- an N dangling bond (backed by two Si) near the interface of Si3N4 on Si(001), 1.6 Å into the amorphous Si3N4 from interface 2, total charge +1, reaction: N-H → bare N + H in a nearby bond: HISS + transition-state theory with a kT/h prefactor (remark: one path at one site in one model; a carrier stays in the bands, so the reacting atoms have another charge; not checked against measurements) lg(kf/s⁻¹), ZPE-corrected, at 125 °C -30.3, lg(kf/s⁻¹), ZPE-corrected, at 400 °C -12.4
- an O vacancy near the interface of amorphous SiO2 on amorphous InGaZnO4 (model 2), 5.3 Å into the amorphous SiO2 from interface 2, total charge 0, reaction: Si-Si + H2 → Si-H + H-Si: r²SCAN + transition-state theory with a kT/h prefactor (remark: one path at one site in one model; may include a change elsewhere in the stack; not checked against measurements) lg(kf/s⁻¹), ZPE-corrected, at 125 °C -7.4, lg(kf/s⁻¹), ZPE-corrected, at 400 °C 1.1, log10(k_rev/s⁻¹) with zero-point energy correction at 125 °C -30.2, log10(k_rev/s⁻¹) with zero-point energy correction at 400 °C -12.3
- silicon dangling bond with one oxygen and two silicon neighbors close to the interface of a HfO2/SiO2 bilayer on Si(001) (model 2), 0.5 Å into the Si from interface 1, the upper (001) face of Si against SiO2, total charge +1, reaction: Si-H + H in a bond of the channel → bare Si + H2: HSE06 + transition-state theory with a kT/h prefactor (remark: one path at one site in one model; this method missed its lab check) lg(kf/s⁻¹), ZPE-corrected, at 125 °C -1.0, lg(kf/s⁻¹), ZPE-corrected, at 400 °C 4.9, log10(k_rev/s⁻¹) with zero-point energy correction at 125 °C 2.9, log10(k_rev/s⁻¹) with zero-point energy correction at 400 °C 7.2
- regular Si-N bond near the interface of nitrided SiO2 on the polar faces of 4H-SiC, 0.3 Å into the amorphous SiO2 from interface 1, the Si face, (0001), of 4H-SiC against nitrided SiO2, total charge 0, reaction: Si-N + H2 → Si-H + H-N: r²SCAN + transition-state theory with a kT/h prefactor (remark: one path at one site in one model; more than one step, with one saddle converged; not checked against measurements) lg(kf/s⁻¹), ZPE-corrected, at 125 °C -12.4, lg(kf/s⁻¹), ZPE-corrected, at 400 °C -1.8, log10(k_rev/s⁻¹) with zero-point energy correction at 125 °C -1.1, log10(k_rev/s⁻¹) with zero-point energy correction at 400 °C 4.8
- regular Si-O bond near the interface of SiO2 on Si(001), 0.7 Å into the amorphous SiO2 from interface 1, total charge 0, reaction: among the atoms of Si-O + H2, a step that breaks H-H and forms Si-H and O-H: HSE06 + transition-state theory with a kT/h prefactor (remark: one path at one site in one model; a more direct path may be much lower; not checked against measurements) lg(kf/s⁻¹), ZPE-corrected, at 125 °C -15.5, lg(kf/s⁻¹), ZPE-corrected, at 400 °C -3.7, log10(k_rev/s⁻¹) with zero-point energy correction at 125 °C 6.7, log10(k_rev/s⁻¹) with zero-point energy correction at 400 °C 9.5
- O-vacancy defect near the interface of an amorphous HfO2 film on amorphous InGaZnO4, 2.6 Å into the amorphous InGaZnO4 from interface 2, total charge 0, reaction: the O vacancy + H2 → 2 H on its cations: HSE06 + transition-state theory with a kT/h prefactor (remark: one path at one site in one model; not checked against measurements) lg(kf/s⁻¹), ZPE-corrected, at 125 °C 7.1, lg(kf/s⁻¹), ZPE-corrected, at 400 °C 9.7, log10(k_rev/s⁻¹) with zero-point energy correction at 125 °C -0.9, log10(k_rev/s⁻¹) with zero-point energy correction at 400 °C 5.0
- O-vacancy defect near the interface of an amorphous HfO2 film on amorphous InGa3Zn2O8, 2.5 Å into the amorphous InGa3Zn2O8 from interface 1, total charge +1, reaction: H in the O vacancy → the vacancy + H on a nearby anion: HSE06 + transition-state theory with a kT/h prefactor (remark: one path at one site in one model; not checked against measurements) lg(kf/s⁻¹), ZPE-corrected, at 125 °C 3.9, lg(kf/s⁻¹), ZPE-corrected, at 400 °C 7.8, log10(k_rev/s⁻¹) with zero-point energy correction at 125 °C 4.9, log10(k_rev/s⁻¹) with zero-point energy correction at 400 °C 8.4
- near-interface Ga dangling bond backed by three N, Al2O3 on Al0.25Ga0.75N(0001), 0.9 Å into the Al0.25Ga0.75N from interface 1, the Ga face, (0001), of Al0.25Ga0.75N against Al2O3, total charge 0, reaction: Ga-H + HF → Ga-F + H2: r²SCAN+rVV10 + transition-state theory with a kT/h prefactor (remark: one path at one site in one model; an end point may not be fully relaxed; not checked against measurements) lg(kf/s⁻¹), ZPE-corrected, at 125 °C 10.4, lg(kf/s⁻¹), ZPE-corrected, at 400 °C 11.7
- Si dangling-bond defect (nearest neighbors: two O, one Si) near the Si0.75Ge0.25(110)/SiO2 interface with the Si0.75Ge0.25 epitaxially strained to Si, 1.4 Å into the amorphous SiO2 from interface 1, total charge 0, reaction: Si-H → bare Si + H in a nearby bond: r²SCAN + transition-state theory with a kT/h prefactor (remark: one path at one site in one model; the bonds that change differ from those named; a lower spin state wasn't relaxed; the same calculation in HSE06 missed its lab check) lg(kf/s⁻¹), ZPE-corrected, at 125 °C -23.9, lg(kf/s⁻¹), ZPE-corrected, at 400 °C -8.6, log10(k_rev/s⁻¹) with zero-point energy correction at 125 °C 8.2, log10(k_rev/s⁻¹) with zero-point energy correction at 400 °C 10.3
- Si dangling bond (back-bonded to two Ge and one Si) near the HfO2/SiO2/Si0.75Ge0.25(001) interface with Si0.75Ge0.25 strained to Si, 0.6 Å into the Si0.75Ge0.25 from interface 4, the lower (001) face of Si0.75Ge0.25 against SiO2, total charge 0, reaction: Si• + H2 → Si-H + H: r²SCAN + transition-state theory with a kT/h prefactor (remark: one path at one site in one model; the released atom ends up bonded, not free; an end point may not be fully relaxed; the same calculation in HSE06 missed its lab check) lg(kf/s⁻¹), ZPE-corrected, at 125 °C 2.3, lg(kf/s⁻¹), ZPE-corrected, at 400 °C 6.9
- a Si dangling bond (backed by three N) near the interface of Si3N4 on the polar faces of GaN, 5.1 Å into the amorphous Si3N4 from interface 2, the N face, (000-1), of GaN against Si3N4, total charge 0, reaction: Si• + NH3 → Si-NH2 + H: r²SCAN+rVV10 + transition-state theory with a kT/h prefactor (remark: one path at one site in one model; the bonds that change differ from those named; the released atom ends up bonded, not free; a carrier stays in the bands, so the reacting atoms have another charge; not checked against measurements) lg(kf/s⁻¹), ZPE-corrected, at 125 °C 5.7, lg(kf/s⁻¹), ZPE-corrected, at 400 °C 8.9, log10(k_rev/s⁻¹) with zero-point energy correction at 125 °C 5.9, log10(k_rev/s⁻¹) with zero-point energy correction at 400 °C 9.0
- regular Al-O bond near the interface of Al2O3 on As-terminated In0.5Ga0.5As(001), 1.0 Å into the amorphous Al2O3 from interface 1, the upper As-terminated (001) face of In0.5Ga0.5As against Al2O3, total charge 0, reaction: Al-O + H2 → Al-H + H-O: r²SCAN + transition-state theory with a kT/h prefactor (remark: one path at one site in one model; the bonds that change differ from those named; not checked against measurements) lg(kf/s⁻¹), ZPE-corrected, at 125 °C -15.6, lg(kf/s⁻¹), ZPE-corrected, at 400 °C -3.7, log10(k_rev/s⁻¹) with zero-point energy correction at 125 °C 10.6, log10(k_rev/s⁻¹) with zero-point energy correction at 400 °C 11.7